Calculated properties

When Zr$_6$Cu$_7$Zn$_{16}$ in Fm$\bar{3}$m is calculated with r2SCAN, for the best-conducting or the mean polarisation (remark: above a zero of ε1 at 0.78 eV that is too damped to count), the ħω_p of the lowest plasmon (most conductive polarisation or polarisation average) is 14.59 eV. When CaCr$_4$C$_4$ in I4/m (wavelength: 555, thickness: 200) is calculated with PBEsol, for the best-conducting or the mean polarisation (remark: above a zero of ε1 at 0.50 eV that is too damped to count), the ħω_p of the lowest plasmon (most conductive polarisation or polarisation average) is 9.88 eV.